Calculated properties

## LaAuGe (P$\bar{6}$m2), In substituting for Ge, 1 of 12 replaced
r2SCAN+SOC results
density of states within about 0.4 eV of the Fermi level: 0.558 states/eV per atom

## Pt$_2$Pd$_3$Cu (P4/mmm), neutral N interstitial, simulation box of 54 atoms
DFT-HSE06 results
density of states within about 0.4 eV of the Fermi level: 0.798 states/eV per atom